According to r2SCAN meta-GGA, Ba2Mg5Zn3 (Ibam) has a states at the Fermi level of 0.58 per eV per atom.

According to r2SCAN meta-GGA, Li2MgIr (P-43m) has a states at the Fermi level of 0.32 per eV per atom.

At the r2SCAN meta-GGA level, La12Fe2In3 (I4/mmm) shows a states at the Fermi level of 0.90 per eV per atom.

According to r2SCAN meta-GGA, Ca₂PdAl₃ (No. 194) has a states at the Fermi level of 0.36 per eV per atom.

At the r2SCAN meta-GGA level, Zr₄SiC₂ (No. 63) shows a states at the Fermi level of 0.44 per eV per atom.

At the r2SCAN meta-GGA level, Sr₃Ag₃Au (No. 12) shows a states at the Fermi level of 0.53 per eV per atom.

At the r2SCAN meta-GGA level, Sr₃Pt₄In₂ (No. 12) shows a states at the Fermi level of 0.46 per eV per atom.

According to r2SCAN meta-GGA, Sr₄Au₃In (No. 25) has a states at the Fermi level of 0.62 per eV per atom.